Computed values

Rb3YAc2S6 in C2/m, #12 | r2SCAN+rVV10 | VB1–VB2 splitting 0.00 eV
Ca12Bi4PN3 in Im-3m, #229 | r2SCAN+rVV10 | VB1–VB2 splitting 0.00 eV
K2TlRhBr6 in R-3, #148 | r2SCAN+rVV10 | VB1–VB2 splitting 0.11 eV
Lu2MoO6 in I41/acd, #142 | r2SCAN meta-GGA | VB1–VB2 splitting 0.00 eV
K3AuO in Pm-3m, #221 | r2SCAN+rVV10 | VB1–VB2 splitting 0.00 eV
Nb3Sb(PO4)6 in Pc | r2SCAN meta-GGA | VB1–VB2 splitting 0.00 eV
MgGeN2 in Cm, #8 | r2SCAN meta-GGA | VB1–VB2 splitting 0.67 eV
Ti2Pd2GaBi in I-42d | r2SCAN meta-GGA | VB1–VB2 splitting 0.00 eV
LiCaBrCl2 in P21/m, #11 | r2SCAN+rVV10 | VB1–VB2 splitting 0.02 eV
Sr2PbCdCl8 in P2/m | r2SCAN+rVV10 | VB1–VB2 splitting 0.58 eV
TlBiTe2 in R-3m, #166 | r2SCAN+rVV10 | VB1–VB2 splitting 0.65 eV
hexagonal Lu2O3 | r2SCAN meta-GGA | VB1–VB2 splitting 0.35 eV